Simulation summary

* monoclinic hafnium oxide, Ta at the Hf position, net spin 1 μB at charge 0 and 2 μB at charge -1: HSE06 (remark: the host also self-traps holes; such values missed their lab check) full width at half maximum of the emission band at 0 K for hole capture at charge -1 0.52 eV
* diamond cubic Si in Fd-3m, Sb on Si's site next to interstitial N, net spin 0 μB at charge +2 and 1 μB at charge +1: r2SCAN (remark: one charge would lose its carrier to a band; such values missed their lab check) PL band width W(0 K) for electron capture by the +2 state 0.06 eV
* quartz (silica) in P3₂21, Re at the Si position, net spin 2 μB at charge +1 and 1 μB at charge 0: HSE06 (remark: such values missed their lab check) PL band width W(0 K) for electron capture by the +1 state 0.58 eV, full width at half maximum of the emission band at 0 K for hole capture at charge 0 0.59 eV
* 4H-silicon carbide, Ga at the Si position paired with a vacant C site, on the hexagonal site of Si and the quasi-cubic site of C, net spin 0 μB at charge +1 and 1 μB at charge 0: HISS (remark: such values missed their lab check) PL band width W(0 K) for electron capture by the +1 state 0.38 eV, full width at half maximum of the emission band at 0 K for hole capture at charge 0 0.42 eV
* beta-Si3N4 in P63/m, Ir on Si's site, net spin 1 μB at charge -4 and 0 μB at charge -5: r2SCAN (remark: an unsure charge correction; such values missed their lab check) full width at half maximum of the emission band at 0 K for hole capture at charge -5 0.49 eV